{"compound": "low-density non-crystalline InGaZnO4 (mass density 5.53 g/cm³)", "system": "O atom (bonded to 3 In; to 4 In without the defect; 3.29 Å from the defect) at an O vacancy holding two H (charge 0; as two H on metals; the missing O was bonded to 2 In and 2 Zn; nearest metals In at 2.0 Å, Zn at 2.2 Å, In at 2.3 Å, Zn at 2.5 Å and Zn at 3.5 Å)", "method": "r2SCAN", "remark": "such values missed their lab check; a learned potential made the glass", "quadrupole coupling C_Q of ¹⁷O [MHz]": 4.28, "field-gradient asymmetry η": 0.15}